Computed values

diamond (space group Fd-3m) doped with 0.781 at.% substitutional germanium on carbon sites (1.4×10²¹ atoms/cm³) (periodic array of neutral dopants, at the undoped r2SCAN lattice, no spin-orbit coupling) was studied in HSE06 on r2SCAN geometries (remark: not checked against measurements), where its change in VBM energy due to doping, with the host atom cores as reference equals 0.126 eV, its VBM spectral weight equals 91 %, its proportion of the VBM wavefunction residing on Ge equals 4.2 %, its doping-induced conduction band edge shift (aligned at the host cores) equals -0.013 eV, its remaining spectral weight at the bottom of the conduction band equals 98 % and its Ge contribution to the conduction band minimum equals 2.2 %.

AlAs (F-43m) with 6.25% of the Al atoms replaced by Cd (1.4×10²¹ cm⁻³) (periodic array of neutral dopants, at the undoped r2SCAN lattice, no spin-orbit coupling) was studied in TASK on r2SCAN geometries (remark: not checked against measurements), where its change in VBM energy due to doping, with the host atom cores as reference equals 0.222 eV, its VBM spectral weight equals 81 %, its proportion of the VBM wavefunction residing on Cd equals 6.7 %, its doping-induced conduction band edge shift (aligned at the host cores) equals 0.111 eV, its remaining spectral weight at the bottom of the conduction band equals 97 % and its Cd contribution to the conduction band minimum equals 3.2 %.

Within TASK on r2SCAN geometries, Ge-doped Zn2SnO4 (P4122) with 3.12% of the Zn sites substituted (7.7×10²⁰ cm⁻³) (periodic array of neutral dopants, site beside 6 O, at the undoped r2SCAN lattice, site symmetry 2, no spin-orbit coupling) (remark: not checked against measurements; another form is close in energy, and other methods may prefer it) is found to have a change in VBM energy due to doping, with the host atom cores as reference of -0.029 eV, a VBM spectral weight of 89 %, a proportion of the VBM wavefunction residing on Ge of 0.0 %, a doping-induced conduction band edge shift (aligned at the host cores) of -0.210 eV, a remaining spectral weight at the bottom of the conduction band of 96 % and a Ge contribution to the conduction band minimum of 2.7 %.

GaSb:Be (F-43m, N_Be = 5.5×10²⁰ cm⁻³, 3.12% of Ga sites) (periodic array of neutral dopants, at the undoped r2SCAN+rVV10 lattice, no spin-orbit coupling) was studied in DFT-r2SCAN (remark: not checked against measurements), where its change in VBM energy due to doping, with the host atom cores as reference equals 0.041 eV, its VBM spectral weight equals 99 %, its proportion of the VBM wavefunction residing on Be equals 0.5 %, its doping-induced conduction band edge shift (aligned at the host cores) equals 0.081 eV, its remaining spectral weight at the bottom of the conduction band equals 98 % and its Be contribution to the conduction band minimum equals 0.4 %.

Within DFT-r2SCAN, hexagonal InN (P63mc) with O substituting for 6.25% of the N atoms (2.0×10²¹ cm⁻³) (periodic array of neutral dopants, at the undoped r2SCAN lattice, no spin-orbit coupling) (remark: not checked against measurements) is found to have a change in VBM energy due to doping, with the host atom cores as reference of -0.074 eV, a VBM spectral weight of 89 % and a proportion of the VBM wavefunction residing on O of 0.5 %.

hexagonal ZnO (P63mc) with Hf substituting for 6.25% of the Zn atoms (2.6×10²¹ cm⁻³) (periodic array of neutral dopants, at the undoped r2SCAN lattice, site symmetry 3m, no spin-orbit coupling) was studied in HSE06 on r2SCAN geometries (remark: not checked against measurements; another form is close in energy, and other methods may prefer it), where its change in VBM energy due to doping, with the host atom cores as reference equals -0.022 eV, its VBM spectral weight equals 64 %, its proportion of the VBM wavefunction residing on Hf equals 0.1 %, its doping-induced conduction band edge shift (aligned at the host cores) equals -0.567 eV, its remaining spectral weight at the bottom of the conduction band equals 93 % and its Hf contribution to the conduction band minimum equals 2.6 %.

Within HSE06 on r2SCAN+rVV10 geometries, 2H-MoSe2 (P63/mmc) with Sb on 2.08% of the Se sites (6.7×10²⁰ cm⁻³) (bulk layered crystal, periodic array of neutral dopants, at the undoped r2SCAN+rVV10 lattice, no spin-orbit coupling) (remark: not checked against measurements) is found to have a change in VBM energy due to doping, with the host atom cores as reference of 0.108 eV, a VBM spectral weight of 96 %, a proportion of the VBM wavefunction residing on Sb of 3.6 %, a doping-induced conduction band edge shift (aligned at the host cores) of 0.019 eV, a remaining spectral weight at the bottom of the conduction band of 99 % and a Sb contribution to the conduction band minimum of 0.5 %.

Si3Ge (P-4m2) with N on 1.04% of the Si sites (3.8×10²⁰ cm⁻³) (ordered alloy, periodic array of neutral dopants, site beside 4 Si, at the undoped r2SCAN lattice, site symmetry m, no spin-orbit coupling) was studied in DFT-r2SCAN (remark: not checked against measurements; another form is close in energy, and other methods may prefer it), where its change in VBM energy due to doping, with the host atom cores as reference equals -0.016 eV, its VBM spectral weight equals 94 %, its proportion of the VBM wavefunction residing on N equals 1.1 %, its valence band edge spin splitting (minority minus majority) equals -0.009 eV, its doping-induced conduction band edge shift (aligned at the host cores) equals 0.004 eV and its remaining spectral weight at the bottom of the conduction band equals 97 %.

Within LAK on r2SCAN geometries, Si (Fd-3m) with S on 0.781% of the Si sites (3.9×10²⁰ cm⁻³) (periodic array of neutral dopants, at the undoped r2SCAN lattice, no spin-orbit coupling) (remark: not checked against measurements; its carriers are neither clearly free nor bound) is found to have a change in VBM energy due to doping, with the host atom cores as reference of -0.042 eV, a VBM spectral weight of 97 % and a proportion of the VBM wavefunction residing on S of 0.6 %.

hexagonal GaN (P63mc) with Sc substituting for 2.78% of the Ga atoms (1.2×10²¹ cm⁻³) (periodic array of neutral dopants, at the undoped r2SCAN lattice, no spin-orbit coupling) was studied in DFT-r2SCAN (remark: not checked against measurements), where its change in VBM energy due to doping, with the host atom cores as reference equals -0.050 eV, its VBM spectral weight equals 97 %, its proportion of the VBM wavefunction residing on Sc equals 0.8 %, its doping-induced conduction band edge shift (aligned at the host cores) equals 0.060 eV, its remaining spectral weight at the bottom of the conduction band equals 98 % and its Sc contribution to the conduction band minimum equals 0.4 %.

GaAs (F-43m) with 6.25% of the As atoms replaced by Sb (1.4×10²¹ cm⁻³) (periodic array of neutral dopants, at the undoped r2SCAN lattice, no spin-orbit coupling) was studied in TASK on r2SCAN geometries (remark: not checked against measurements), where its change in VBM energy due to doping, with the host atom cores as reference equals 0.099 eV, its VBM spectral weight equals 97 %, its proportion of the VBM wavefunction residing on Sb equals 10 %, its doping-induced conduction band edge shift (aligned at the host cores) equals 0.093 eV, its remaining spectral weight at the bottom of the conduction band equals 94 % and its Sb contribution to the conduction band minimum equals 1.7 %.

Within LAK on r2SCAN geometries, heavily doped InGaZnO4 (R3m) in which 1.4×10²¹ thallium atoms per cm³ replace 11.1% of the zinc atoms (crystal with Ga and Zn in separate layers, periodic array of neutral dopants, at the undoped r2SCAN lattice, no spin-orbit coupling) (remark: not checked against measurements) is found to have a change in VBM energy due to doping, with the host atom cores as reference of -0.097 eV, a VBM spectral weight of 92 %, a proportion of the VBM wavefunction residing on Tl of 0.7 %, a doping-induced conduction band edge shift (aligned at the host cores) of -0.310 eV, a remaining spectral weight at the bottom of the conduction band of 89 % and a Tl contribution to the conduction band minimum of 12 %.

GaP (F-43m) with Cd on 3.12% of the Ga sites (7.7×10²⁰ cm⁻³) (periodic array of neutral dopants, at the undoped r2SCAN lattice, no spin-orbit coupling) was studied in LAK on r2SCAN geometries (remark: not checked against measurements), where its change in VBM energy due to doping, with the host atom cores as reference equals 0.136 eV, its VBM spectral weight equals 90 %, its proportion of the VBM wavefunction residing on Cd equals 3.9 %, its doping-induced conduction band edge shift (aligned at the host cores) equals 0.062 eV, its remaining spectral weight at the bottom of the conduction band equals 97 % and its Cd contribution to the conduction band minimum equals 0.9 %.

InP (F-43m) with 6.25% of the In atoms replaced by Y (1.2×10²¹ cm⁻³) (periodic array of neutral dopants, at the undoped r2SCAN+rVV10 lattice, no spin-orbit coupling) was studied in HSE06 on r2SCAN geometries (remark: not checked against measurements), where its change in VBM energy due to doping, with the host atom cores as reference equals -0.127 eV, its VBM spectral weight equals 94 %, its proportion of the VBM wavefunction residing on Y equals 3.7 %, its doping-induced conduction band edge shift (aligned at the host cores) equals 0.138 eV, its remaining spectral weight at the bottom of the conduction band equals 92 % and its Y contribution to the conduction band minimum equals 0.7 %.

Within DFT-r2SCAN, GaAs:Y (F-43m, N_Y = 6.9×10²⁰ cm⁻³, 3.12% of Ga sites) (periodic array of neutral dopants, at the undoped r2SCAN lattice, no spin-orbit coupling) (remark: not checked against measurements) is found to have a change in VBM energy due to doping, with the host atom cores as reference of -0.057 eV, a VBM spectral weight of 97 %, a proportion of the VBM wavefunction residing on Y of 3.5 %, a doping-induced conduction band edge shift (aligned at the host cores) of 0.027 eV, a remaining spectral weight at the bottom of the conduction band of 90 % and an Y contribution to the conduction band minimum of 0.1 %.

Within LAK on r2SCAN+rVV10 geometries, 2H-phase MoS2 (P63/mmc) with 2% Re-for-Mo substitution (dopant concentration 3.7×10²⁰ cm⁻³) (bulk layered crystal, periodic array of neutral dopants, at the undoped r2SCAN+rVV10 lattice, no spin-orbit coupling) (remark: not checked against measurements; its carriers are neither clearly free nor bound) is found to have a change in VBM energy due to doping, with the host atom cores as reference of -0.018 eV, a VBM spectral weight of 99 %, a proportion of the VBM wavefunction residing on Re of 1.0 % and a valence band edge spin splitting (minority minus majority) of 0.021 eV.

Within DFT-r2SCAN, InAlP2 (P-4m2) at a substitutional Si doping level of 1.4×10²¹/cm³ (12.5% of Al positions) (ordered alloy, periodic array of neutral dopants, at the undoped r2SCAN lattice, no spin-orbit coupling) (remark: not checked against measurements) is found to have a change in VBM energy due to doping, with the host atom cores as reference of -0.053 eV, a VBM spectral weight of 99 %, a proportion of the VBM wavefunction residing on Si of 0.7 %, a doping-induced conduction band edge shift (aligned at the host cores) of -0.092 eV, a remaining spectral weight at the bottom of the conduction band of 97 % and a Si contribution to the conduction band minimum of 5.4 %.

MgZnO2 (Pmc21) with W on 3.12% of the Mg sites (6.6×10²⁰ cm⁻³) (ordered alloy, periodic array of neutral dopants, at the undoped r2SCAN lattice, site symmetry m, no spin-orbit coupling) was studied in TASK on r2SCAN geometries (remark: not checked against measurements; another form is close in energy, and other methods may prefer it), where its change in VBM energy due to doping, with the host atom cores as reference equals -0.015 eV, its VBM spectral weight equals 93 %, its proportion of the VBM wavefunction residing on W equals 0.1 %, its valence band edge spin splitting (minority minus majority) equals 0.006 eV, its doping-induced conduction band edge shift (aligned at the host cores) equals -0.033 eV and its remaining spectral weight at the bottom of the conduction band equals 84 %.

MgZnO2:Nb (space group Pmc2₁) with Nb substituting 6.25% of Zn, [Nb_Zn] = 1.3×10²¹ cm⁻³ (ordered alloy, periodic array of neutral dopants, at the undoped r2SCAN lattice, no spin-orbit coupling) was studied in LAK on r2SCAN geometries (remark: not checked against measurements), where its change in VBM energy due to doping, with the host atom cores as reference equals -0.051 eV, its VBM spectral weight equals 87 %, its proportion of the VBM wavefunction residing on Nb equals 0.1 %, its valence band edge spin splitting (minority minus majority) equals 0.003 eV, its doping-induced conduction band edge shift (aligned at the host cores) equals -0.006 eV and its remaining spectral weight at the bottom of the conduction band equals 95 %.

Within DFT-r2SCAN, AlP:Be (F-43m, N_Be = 7.6×10²⁰ cm⁻³, 3.12% of Al sites) (periodic array of neutral dopants, at the undoped r2SCAN lattice, no spin-orbit coupling) (remark: not checked against measurements) is found to have a change in VBM energy due to doping, with the host atom cores as reference of 0.094 eV, a VBM spectral weight of 98 %, a proportion of the VBM wavefunction residing on Be of 1.0 %, a doping-induced conduction band edge shift (aligned at the host cores) of 0.078 eV, a remaining spectral weight at the bottom of the conduction band of 100 % and a Be contribution to the conduction band minimum of 0.7 %.

Within TASK on r2SCAN geometries, Zn2SnO4 (P4122) with 25% of the Sn sites occupied by Ce (3.1×10²¹ cm⁻³) (periodic array of neutral dopants, at the undoped r2SCAN lattice, no spin-orbit coupling) (remark: not checked against measurements) is found to have a change in VBM energy due to doping, with the host atom cores as reference of 0.000 eV, a VBM spectral weight of 93 %, a proportion of the VBM wavefunction residing on Ce of 1.0 %, a doping-induced conduction band edge shift (aligned at the host cores) of 0.304 eV, a remaining spectral weight at the bottom of the conduction band of 52 % and a Ce contribution to the conduction band minimum of 36 %.

Within HSE06 on r2SCAN geometries, Si (Fd-3m) with In on 0.781% of the Si sites (3.9×10²⁰ cm⁻³) (periodic array of neutral dopants, at the undoped r2SCAN lattice, no spin-orbit coupling) (remark: not checked against measurements) is found to have a change in VBM energy due to doping, with the host atom cores as reference of 0.172 eV, a VBM spectral weight of 76 %, a proportion of the VBM wavefunction residing on In of 8.2 %, a doping-induced conduction band edge shift (aligned at the host cores) of 0.024 eV, a remaining spectral weight at the bottom of the conduction band of 99 % and an In contribution to the conduction band minimum of 0.7 %.

In2O3 (Ia-3) doped with rhenium to 9.5×10²⁰ cm⁻³ (3.12% of the indium sites) (periodic array of neutral dopants, site beside 6 O, at the undoped r2SCAN lattice, site symmetry -3, no spin-orbit coupling) was studied in TASK on r2SCAN geometries (remark: not checked against measurements), where its change in VBM energy due to doping, with the host atom cores as reference equals -0.052 eV, its VBM spectral weight equals 87 %, its proportion of the VBM wavefunction residing on Re equals 0.2 %, its valence band edge spin splitting (minority minus majority) equals 0.011 eV, its doping-induced conduction band edge shift (aligned at the host cores) equals -0.016 eV and its remaining spectral weight at the bottom of the conduction band equals 99 %.

Al_Ga-substituted α-Ga2O3 (R-3c) at an Al fraction of 1.56% on the Ga site, 6.5×10²⁰ cm⁻³ (periodic array of neutral dopants, at the undoped r2SCAN lattice, no spin-orbit coupling) was studied in LAK on r2SCAN geometries (remark: not checked against measurements), where its change in VBM energy due to doping, with the host atom cores as reference equals 0.005 eV, its VBM spectral weight equals 99 %, its proportion of the VBM wavefunction residing on Al equals 0.0 %, its doping-induced conduction band edge shift (aligned at the host cores) equals 0.018 eV, its remaining spectral weight at the bottom of the conduction band equals 100 % and its Al contribution to the conduction band minimum equals 0.3 %.